DFT results

Within ωB97M-V//ωB97X-D3(BJ), the gas-phase protolysis HfH3I + H2 → HfH4 + HI (remark: this method missed its lab check on transition metals' reaction enthalpies) is found to have a ΔH$_{rxn}$ at 298 K of 185.8 kJ mol⁻¹, a molar Gibbs energy change on reaction at 100 °C and a pressure of 1 bar of 182.6 kJ mol⁻¹, a molar Gibbs energy change on reaction at 200 °C and a pressure of 1 bar of 182.1 kJ mol⁻¹, a molar Gibbs energy change on reaction at 300 °C and a pressure of 1 bar of 181.7 kJ mol⁻¹ and a molar Gibbs energy change on reaction at 400 °C and a pressure of 1 bar of 181.5 kJ mol⁻¹.

Within PW6B95-D3(BJ)//ωB97X-D3(BJ), the gas-phase protolysis MoH2(EtCp)2 + HCOOH → MoH2(EtCp)(HCOO) + EtCpH (EtCpH: 1-ethylcyclopentadiene) (remark: the same calculation in ωB97M-V missed its lab check on transition metals' reaction enthalpies) is found to have a ΔH$_{rxn}$ at 298 K of 154.6 kJ mol⁻¹.